DFT-r2SCAN predicts that ordered PbSnSe0.25S1.25Te0.5 [Fmm2, #42] (remark: doubtful: the cell and its end members may not have kept one structure) has an excess enthalpy over a mechanical mixture of Pmm2 Pb2Sn2S3Te and Pmm2 Pb2Sn2Se3Te of 5.801 meV per atom.